Formula  Space group  System  Theory  Remark  IP [eV]  observed
Cd3ZnS3Te  R3m, no. 160  (11-20) slab, d_slab = 4.1 Å  r2SCAN  -  5.46  -
tetragonal double perovskite Sr2ZnWO6  -  (100) slab, d_slab = 5.5 Å  PBEsol  -  5.07  -
Cs2Ga2As2O  C2/m, no. 12  (110) slab, d_slab = 3.8 Å  HISS+SOC  -  3.63  -
K2CaBr4  C2/m  (100) surface, 6.1 Å film  LDA  -  6.16  -
Hf2Sn3S9Se  Cm, no. 8  nanosheet, 1 ML  LDA  -  6.39  -
lithium lanthanum arsenide Li3LaAs2  P-3m1, no. 164  (10-10) slab, d_slab = 18.7 Å  HSE12s  -  4.28  -
NiAs-type BaO  P63/mmc  (11-20) surface, 15.0 Å film  HSE06  -  2.73  BaO (Fm-3m): ionisation energy = 5 eV (photoemission threshold)
MgPbSSe  P-6m2, no. 187  (11-20) slab, d_slab = 7.9 Å  PBEsol  -  5.24  -
Pb3ZnSTe3  Amm2  (110) surface, 10.3 Å film  HSE06  -  5.07  -
W2SeTe3  P21/m, no. 11  nanosheet, 1 ML  TASK  doubtful  4.84  -
Sr2ZnNAs  P21/m  (100) surface, 19.5 Å film  TM  -  2.15  -
TiSnS3Se  Cm  sheet, 1 layer  HSE06+D3(BJ)  doubtful  6.66  -
TiGeN2O  Cc, no. 9  (010) slab, d_slab = 6.0 Å  PBEsol  -  5.40  -
MgCu2Se2  R-3m  (11-20) surface, 11.7 Å film  r2SCAN+D3(BJ)-ATM  -  4.95  -
HfSTe  Pm, no. 6  nanosheet, 1 ML  r2SCAN+D3(BJ)  doubtful: the cells may differ in a second way, such as a distortion that only some of them made, so their differences needn't come from the stated change  5.07  -
KCuO2  Cmcm  (100) surface, 11.2 Å film  HSE06  -  5.01  -